Simulation summary

At the detailed balance with unit sticking on optB88-vdW//rev-vdW-DF2 level, SiF3CH3 adsorbed on Mo(110) (remark: the same calculation in rev-vdW-DF2 missed its lab check on binding energies) shows a log10 k_des (s⁻¹) at 200 °C of 11.6, a log10 k_des (s⁻¹) at 300 °C of 12.1 and a log10 k_des (s⁻¹) at 400 °C of 12.5. According to HSE06-D3(BJ)//r2SCAN+rVV10, the reaction O-H* + O-Hf(NEtMe)3* → (O)2Hf(NEtMe)2* + HNEtMe (later ligand exchange; following O-H* + Hf(NEtMe)4 → O-Hf(NEtMe)3* + HNEtMe; the grafted Hf is bonded to one O of the surface) on Si(100)-(2×1) with 0.5 ML OH and 0.5 ML H, one of each per dimer, every OH on the same side of the dimer row (in-plane supercell area 1.18 nm²) (remark: not checked against measurements) has an energy change of reaction to the separated products at the most favorable site identified of -0.15 eV. According to r2SCAN on r2SCAN+rVV10 geometries, one Xe atom in phosphosilicate glass with one P to eight Si (modelled as Si32P4O74) (at one cell's lowest site, centred 3 Å from the nearest atom of the undisturbed glass, closest contact Xe to O 3.25 Å) (remark: not checked against measurements; the glass is a bond-switching model; bonds of the glass change; counted from a lower form of the glass) has an energy of solution from the gas phase (negative if energetically favourable) of 0.27 eV. According to HSE06, interstitial N in bixbyite In2O3 (Ia-3) (remark: a lower state may be missing; the host's gap may be too narrow; this method missed its lab check) has a (3+/2+) charge transition level above the VBM of 1.00 eV and a (3+/2+) charge transition level below the CBM of 1.60 eV. According to r2SCAN, the Al_As defect in AlAs (lowest formation energy configuration for each q) (remark: not checked against measurements) has a V_rel (q = +1, EF = VBM) of 10.8 Å³, a relaxation volume for q = +1, EF at the CBM of 7.6 Å³, a slope of defect formation energy vs. (001) biaxial tensile strain, charge state +1, Fermi level at VBM of -54 meV/% and a first derivative of the defect formation energy with respect to tensile strain, [110] uniaxial stress, q = +1, Fermi level pinned at the top of the valence band of -26 meV/%. At the ωB97M-V/SMD//B3LYP-D4 level, the first intermediate in the aqueous cleavage of the Si-N bond of SiH3-NHSiH3 (a cluster model of hydrogen-rich nitride or polysilazane) by water (3 further explicit waters, in pure water, associative path; at this point: adduct) shows a Wiberg index of the scissile Si–N bond to the leaving group of 0.20, a q_IAO(central Si) of 0.98 e, an IAO charge on the leaving N of -0.99 e and a Wiberg bond order (WBO) of the new silicon–oxygen bond of 0.63. At the CCSD(T)//ωB97X-D3(BJ) level, the unimolecular decomposition of NH2I(g) to NH2(g) and I(g) (remark: not checked against measurements) shows a bond dissociation energy (BDE) at 0 K of 1.79 eV. At the PBEsol on rescaled r2SCAN geometries level, the B_i defect in RuSi (No. 221) (energetically preferred site, B with 2 Si and 4 Ru neighbors, B2H6 as the B source, H2 released) (remark: not checked against measurements) shows an energy of solution ΔE_sol (ZPE not included) of 2.74 eV and a dissolution energy with r2SCAN zero-point correction of 2.45 eV. According to CCSD(T)//ωB97X-D3(BJ), the unimolecular decomposition of MnH2(g) to MnH(g) and H(g) (remark: not checked against measurements; a ground state's spin is unsure) has a bond dissociation energy (BDE) at 0 K of 2.99 eV. At the ωB97M-V/SMD//B3LYP-D4 level, the splitting of the silicon model compound Si(SiH3)2(OH)-SiH3 at the Si-Si bond by the F⁻ anion in water (microsolvated by 6 extra waters, 1 mol/L etchant, associative route) (remark: this method missed its lab check; rough, as its top isn't a saddle) shows a Gibbs free energy barrier at 25 °C (largest rise from the reactants or any preceding minimum) of 59.7 kJ/mol, a decadic logarithm of the Eyring–Polanyi rate per bond in s⁻¹ at 25 °C with etchant at 1 mol dm⁻³ of 2.3 and a dilute-limit log k at 25 °C (k = second-order Eyring rate constant per bond in M⁻¹ s⁻¹) of 2.3. According to ωB97M-V//ωB97X-D3(BJ), the gas-phase ion-pair formation e⁻ + CHBrI2 → CHI2⁺ + Br⁻ + e⁻ (remark: not checked against measurements) has a thermodynamic threshold energy at 0 K of 7.03 eV. At the PBEsol on r2SCAN+rVV10 geometries level, a free-standing (001) film of 6 cation layers cut from tetragonal (P42/nmc) HfO2 (indexed on a 3.6 × 3.6 × 5.2 Å cell, with 2 HCl taken up on each face per 25 Å² cell) (remark: not checked against measurements) shows a surface energy γ (mean of both faces, relative to the crystal and free HCl at 0 K) of -0.18 J/m^2, a relative energy (references: bulk monoclinic P21/c and free HCl, 0 K) of 88.3 meV per cation, a bulk energy difference ΔE, parent phase minus monoclinic (P21/c) phase of 134.8 meV per cation and an energy of adsorption on the initially bare film, per HCl (negative when energetically favoured) of -1.285 eV. At the r2SCAN level, an ordered alloy with Be substituting for 1 of 8 Ga atoms in GaAs (No. 216) (Ga7BeAs8 (F-43m), uncharged cell, stretched in the [111] direction with all other strains free to relax) shows a transverse strain ε⊥ orthogonal to [1-10] and the load under an applied tensile strain of 1% of -0.2 %, a transverse strain ε⊥ orthogonal to [1-10] and the load under an applied tensile strain of 2.5% of -0.5 %, a transverse strain ε⊥ orthogonal to [1-10] and the load under an applied tensile strain of 5% of -1.0 %, a transverse strain ε⊥ orthogonal to [1-10] and the load under an applied tensile strain of 7.5% of -1.4 %, a transverse strain ε⊥ orthogonal to [1-10] and the load under an applied tensile strain of 10% of -1.6 % and a transverse strain ε⊥ orthogonal to [1-10] and the load under an applied tensile strain of 12.5% of -1.8 %. According to r2SCAN, the C_O-H_i associate in monoclinic ZrO2 (No. 14) (+1 charge state, on the oxygen site with 3 zirconium neighbors between 2.05 and 2.16 Å) has a Bader effective charge of an individual O atom at a distance of 3.6 Å from the defect center of -1.31 e, a Bader effective charge of an individual Zr atom at a distance of 3.6 Å from the defect center of 2.66 e, a Bader effective charge of an individual O atom at a distance of 4.2 Å from the defect center of -1.35 e, a Bader effective charge of an individual O atom at a distance of 4.6 Å from the defect center of -1.34 e and a Bader effective charge of an individual O atom at a distance of 4.8 Å from the defect center of -1.35 e. At the HSE06 ΔSCF on r2SCAN geometries level, a Ga atom (with a share of the trapped electrons; neighbours O at 1.86, 1.88, 1.98 and 2.05 Å; nearest metal In at 2.70 Å; 3.07 Å from the defect) at an O vacancy holding one H (charge -1; as H on metal; the missing O was bonded to 4 In; nearest metals In at 2.1 Å, In at 2.3 Å, In at 2.3 Å, In at 2.6 Å and Ga at 3.1 Å) in In-Ga-O in the amorphous phase (In:Ga at. ratio 1:1) (remark: not checked against measurements; a learned potential made the glass; it may ionize in a larger cell; metals trap two of the electrons, and in HSE06 such forms are almost never as stable as charge +1; without the cell's charged background, about 0.2 eV higher per unit of positive charge) shows a XPS chemical shift ΔEb of the Ga 2p level relative to its mean in the defect-free film of -0.49 eV. At the PBEsol level, Ni3Te2 (P21/m) (r2SCAN structure, axes b < a < c) shows a Fermi velocity averaged over the Fermi surface of 3.04 ×10⁵ m/s. At the PBE0-D3(BJ)//ωB97X-D3(BJ) level, electron-impact dissociative attachment of MnI(CO)4 gas forming Mn(CO)4 and I⁻ (remark: not checked against measurements; a ground state's spin is unsure) shows a thermodynamic threshold energy at 0 K of -0.25 eV. According to BEEF-vdW on rescaled rev-vdW-DF2 geometries, In in place of one Nb atom 4.6 Å below the Nb(110) surface (remark: the same calculation in rev-vdW-DF2 missed its lab check on pure metals) has a substitutional impurity formation energy (μ_In set by gaseous InH3 minus 3/2 H2, μ_Nb by bulk solid Nb) of -2.06 eV. At the scalar-relativistic CCSD(T) level, an isolated pair of neutral O and Kr atoms (lowest electronic state found, relative to the separate atoms) (remark: not checked against measurements) shows an E_int at R = 0.45 Å of 825.8 eV, an E_int at R = 0.5 Å of 613.1 eV, an E_int at R = 0.6 Å of 358.1 eV, an E_int at R = 0.7 Å of 215.1 eV, an E_int at R = 0.8 Å of 127.2 eV and an E_int at R = 0.9 Å of 74.12 eV. At the HSE06 ΔSCF on r2SCAN geometries level, N on O's site next to a vacancy of O in rutile GeO2 (P42/mnm) (charge -1, atom: O with 3 Ge at 1.83 to 1.91 Å, 2.5 Å from the defect) (remark: such values missed their lab check) shows a binding-energy shift of the O 1s photoemission peak from its position in the defect-free material of -0.93 eV. According to rev-vdW-DF2, a single carbon solute atom on a substitutional site 3.9 Å below the (100) surface of palladium (C shifts off the site during geometry optimization) has a C height above the topmost atoms of the clean surface of -1.69 Å, a C displacement from the ideal lattice site of 2.19 Å, a distance between C and the closest Pd atom of 1.94 Å, a q_Bader(C) of -0.22 e and a maximum displacement of the host atoms of 0.25 Å. At the r2SCAN level, Hf migration by the vacancy mechanism in CuAl2 (I4/mcm) (on Al's site, paired with a vacancy of Al) (remark: not checked against measurements) shows a solute–vacancy binding enthalpy at 0 K (positive when the pair is bound) of 1.15 eV. According to r2SCAN+rVV10//rev-vdW-DF2, Me-amd* + H2O* → HMe-amd* + OH* on the Ru(0001) surface (HMe-amd: N,N'-dimethylacetamidine, Me-amd: N,N'-dimethylacetamidinate) (remark: not checked against measurements) has a reaction energy with each species adsorbed separately of -0.22 eV. At the HSE06 ΔSCF level, an Al atom (bonded to 5 O at 1.78 to 2.00 Å; 3.6 Å into the amorphous Al2O3 from the interface at the N face (000-1) of GaN) in a stack of Al2O3 on GaN(0001) (remark: atoms' shifts narrowly missed their lab check; one small model of the interface; the glass has partly ordered; the frozen core made Al's shifts 12% off in test molecules) shows an Al 2p core-electron binding energy shift (ΔCEBE), with the a-Al2O3 interior average set to zero of -0.23 eV.